Calculated properties

Compound & Space group & Method & Result \\
\hline
Hf2TaAlB8 & P6/mmm & DFT (r2SCAN) & interband ε2 (3 eV) 15; interband ε2 (5 eV) 9.2 \\
NiAgIn4 & P4/mmm & DFT (r2SCAN) & interband ε2 (3 eV) 9.1; interband ε2 (5 eV) 4.2 \\
AlGa$_3$In & No. 12 & DFT (r2SCAN) & interband ε2 (3 eV) 9.8; interband ε2 (5 eV) 1.9 \\
BaSr2SnN & P4/mmm & r2SCAN+rVV10 & interband ε2 (3 eV) 8.9; interband ε2 (5 eV) 4.7 \\
Al$_2$Au$_5$Ca & No. 71 & DFT (r2SCAN) & interband ε2 (3 eV) 5.0; interband ε2 (5 eV) 4.6 \\
Pt$_2$SbS$_6$ & No. 12 & r2SCAN+rVV10 & interband ε2 (0.5 eV) 6.3; interband ε2 (0.75 eV) 5.5; interband ε2 (1 eV) 4.5; interband ε2 (1.25 eV) 2.5; interband ε2 (1.5 eV) 2.8; interband ε2 (2 eV) 5.7 \\
Pd$_6$MgP & No. 148 & DFT (r2SCAN) & interband ε2 (0.5 eV) 50; interband ε2 (0.75 eV) 25; interband ε2 (1 eV) 17; interband ε2 (1.25 eV) 19; interband ε2 (1.5 eV) 19; interband ε2 (2 eV) 15 \\
RuFeCaSi$_2$ & No. 119 & DFT (r2SCAN) & interband ε2 (0.5 eV) 20; interband ε2 (0.75 eV) 22; interband ε2 (1 eV) 20; interband ε2 (1.25 eV) 25; interband ε2 (1.5 eV) 21; interband ε2 (2 eV) 19 \\
Sn$_2$Cu$_4$MgSc & No. 123 & DFT (r2SCAN) & interband ε2 (3 eV) 14; interband ε2 (5 eV) 7.1 \\
GaZnY & No. 44 & DFT (r2SCAN) & interband ε2 (3 eV) 11; interband ε2 (5 eV) 10 \\
AlZn & No. 166 & DFT (r2SCAN) & interband ε2 (3 eV) 8.1; interband ε2 (5 eV) 1.5 \\
Ga$_2$Ir$_2$LaSr & No. 164 & DFT (r2SCAN) & interband ε2 (0.5 eV) 37; interband ε2 (0.75 eV) 30; interband ε2 (1 eV) 29; interband ε2 (1.25 eV) 30; interband ε2 (1.5 eV) 25; interband ε2 (2 eV) 19 \\